With r2SCAN meta-GGA, we obtain for fluorite CdF2 [Fm-3m] a relative energy of the rutile phase of 47 meV per atom.
With r2SCAN meta-GGA, we obtain for strontiofluorite (strontium difluoride) a relative energy of the rutile phase of 135 meV per atom.